First-principles data

We ran DFT (r2SCAN) on a W interstitial (Wᵢ) in triclinic ordered Hf₀.₅Zr₀.₅O₂ (No. 2) (chemically ordered alloy) (remark: this charge state isn't settled) and found that its minimum W–O interatomic distance in charge state +4 is 1.97 Å.